{"compound": "gas-phase abstraction Co(tmeda)Cl2 + H → Co(CH3N(CH2)CH2CH2N(CH3)CH3)Cl2 + H2", "system": "tmeda: tetramethylethylenediamine", "method": "ωB97M-V//ωB97X-D3(BJ)", "remark": "spin-contaminated", "Eckart tunneling correction factor for the highest transition state at 100 °C": 8.2, "Eckart tunneling correction factor for the highest transition state at 200 °C": 3.2, "Eckart tunneling correction factor for the highest transition state at 300 °C": 2.1, "Eckart tunneling correction factor for the highest transition state at 400 °C": 1.7}
{"compound": "vapor-phase ligand metathesis of MoF6 with BH3 giving MoHF5 and BH2F", "method": "ωB97M-V//ωB97X-D3(BJ)", "Eckart tunneling correction factor for the highest transition state at 100 °C": 1, "Eckart tunneling correction factor for the highest transition state at 200 °C": 1, "Eckart tunneling correction factor for the highest transition state at 300 °C": 1, "Eckart tunneling correction factor for the highest transition state at 400 °C": 1}
{"compound": "homogeneous gas-phase protolytic reaction between TiI4 and HCOOH producing Ti(HCOO)I3 and HI", "method": "ωB97M-V//ωB97X-D3(BJ)", "Eckart tunneling correction factor for the highest transition state at 100 °C": 1, "Eckart tunneling correction factor for the highest transition state at 200 °C": 1, "Eckart tunneling correction factor for the highest transition state at 300 °C": 1, "Eckart tunneling correction factor for the highest transition state at 400 °C": 1}
{"compound": "silyl-transfer reaction Al(CH3)2Cl + Si2H6 → Al(SiH3)(CH3)Cl + SiH3CH3 in the gas phase", "method": "ωB97M-V//ωB97X-D3(BJ)", "Eckart tunneling correction factor for the highest transition state at 100 °C": 1.1, "Eckart tunneling correction factor for the highest transition state at 200 °C": 1, "Eckart tunneling correction factor for the highest transition state at 300 °C": 1, "Eckart tunneling correction factor for the highest transition state at 400 °C": 1}
{"compound": "gas-phase reaction between RuO4 and H2O yielding the addition product RuO3(OH)2", "method": "ωB97M-V//ωB97X-D3(BJ)", "Eckart tunneling correction factor for the highest transition state at 100 °C": 2.2, "Eckart tunneling correction factor for the highest transition state at 200 °C": 1.6, "Eckart tunneling correction factor for the highest transition state at 300 °C": 1.4, "Eckart tunneling correction factor for the highest transition state at 400 °C": 1.3}
{"compound": "abstraction MoF5(g) + H(g) → MoF4(g) + HF(g)", "method": "ωB97M-V//ωB97X-D3(BJ)", "Eckart tunneling correction factor for the highest transition state at 100 °C": 1.4, "Eckart tunneling correction factor for the highest transition state at 200 °C": 1.2, "Eckart tunneling correction factor for the highest transition state at 300 °C": 1.1, "Eckart tunneling correction factor for the highest transition state at 400 °C": 1.1}
{"compound": "homogeneous gas-phase protolytic reaction between SiH2Cl2 and (CH3)3CNH2 producing SiH2ClNHC(CH3)3 and HCl", "method": "ωB97M-V//ωB97X-D3(BJ)", "Eckart tunneling correction factor for the highest transition state at 100 °C": 1, "Eckart tunneling correction factor for the highest transition state at 200 °C": 1, "Eckart tunneling correction factor for the highest transition state at 300 °C": 1, "Eckart tunneling correction factor for the highest transition state at 400 °C": 1}
{"compound": "vapor-phase ligand metathesis of TaI5 with SiH2Cl2 giving TaClI4 and SiH2ClI", "method": "ωB97M-V//ωB97X-D3(BJ)", "Eckart tunneling correction factor for the highest transition state at 100 °C": 1, "Eckart tunneling correction factor for the highest transition state at 200 °C": 1, "Eckart tunneling correction factor for the highest transition state at 300 °C": 1, "Eckart tunneling correction factor for the highest transition state at 400 °C": 1}
{"compound": "silyl-transfer reaction Co(CH2CHCH2)(CO)3 + SiH2Cl2 → Co(SiHCl2)(CO)3 + CH3CHCH2 in the gas phase", "method": "ωB97M-V//ωB97X-D3(BJ)", "Eckart tunneling correction factor for the highest transition state at 100 °C": 1.5, "Eckart tunneling correction factor for the highest transition state at 200 °C": 1.3, "Eckart tunneling correction factor for the highest transition state at 300 °C": 1.2, "Eckart tunneling correction factor for the highest transition state at 400 °C": 1.1}
{"compound": "gas-phase ligand exchange Si(CH3)3(N(CH3)2) + Si2H6 → SiH(CH3)3 + CH3N(CH3)SiH2SiH3", "method": "ωB97M-V//ωB97X-D3(BJ)", "Eckart tunneling correction factor for the highest transition state at 100 °C": 1, "Eckart tunneling correction factor for the highest transition state at 200 °C": 1, "Eckart tunneling correction factor for the highest transition state at 300 °C": 1, "Eckart tunneling correction factor for the highest transition state at 400 °C": 1}
{"compound": "silyl-transfer reaction Co(CH2CHCH2)(CO)3 + SiH4 → Co(SiH3)(CO)3 + CH3CHCH2 in the gas phase", "method": "ωB97M-V//ωB97X-D3(BJ)", "Eckart tunneling correction factor for the highest transition state at 100 °C": 1.5, "Eckart tunneling correction factor for the highest transition state at 200 °C": 1.3, "Eckart tunneling correction factor for the highest transition state at 300 °C": 1.2, "Eckart tunneling correction factor for the highest transition state at 400 °C": 1.1}
{"compound": "gas-phase protolysis Ti(N(CH3)2)4 + N2H4 → Ti(N(CH3)2)3(NH2NH) + HN(CH3)2", "method": "ωB97M-V//ωB97X-D3(BJ)", "Eckart tunneling correction factor for the highest transition state at 100 °C": 2.2, "Eckart tunneling correction factor for the highest transition state at 200 °C": 1.6, "Eckart tunneling correction factor for the highest transition state at 300 °C": 1.4, "Eckart tunneling correction factor for the highest transition state at 400 °C": 1.3}
{"compound": "oxidative addition reaction Rh(CH2CHCH2)(CO)2 + CH3CH2I → Rh(CH2CHCH2)(C2H5)I(CO)2 in the gas phase", "method": "ωB97M-V//ωB97X-D3(BJ)", "Eckart tunneling correction factor for the highest transition state at 100 °C": 1.1, "Eckart tunneling correction factor for the highest transition state at 200 °C": 1.1, "Eckart tunneling correction factor for the highest transition state at 300 °C": 1.1, "Eckart tunneling correction factor for the highest transition state at 400 °C": 1}
{"compound": "the gas-phase protolysis NbBr5 + HCOOH → Nb(HCOO)Br4 + HBr", "method": "ωB97M-V//ωB97X-D3(BJ)", "Eckart tunneling correction factor for the highest transition state at 100 °C": 1, "Eckart tunneling correction factor for the highest transition state at 200 °C": 1, "Eckart tunneling correction factor for the highest transition state at 300 °C": 1, "Eckart tunneling correction factor for the highest transition state at 400 °C": 1}
{"compound": "the gas-phase abstraction Ru(EtCp)(dmpd) + CH3 → Ru(CH3C(CH2)CHC(CH2)CH2)(EtCp) + CH4", "system": "dmpd: 2,4-dimethylpentadienyl", "method": "ωB97M-V//ωB97X-D3(BJ)", "Eckart tunneling correction factor for the highest transition state at 100 °C": 9.8, "Eckart tunneling correction factor for the highest transition state at 200 °C": 3.7, "Eckart tunneling correction factor for the highest transition state at 300 °C": 2.4, "Eckart tunneling correction factor for the highest transition state at 400 °C": 1.9}
{"compound": "gas-phase silylation Pt(MeCp)(CH3)3 + Si2H6 → Pt(MeCp)(SiH3)(CH3)2 + SiH3CH3", "method": "ωB97M-V//ωB97X-D3(BJ)", "Eckart tunneling correction factor for the highest transition state at 100 °C": 1.1, "Eckart tunneling correction factor for the highest transition state at 200 °C": 1, "Eckart tunneling correction factor for the highest transition state at 300 °C": 1, "Eckart tunneling correction factor for the highest transition state at 400 °C": 1}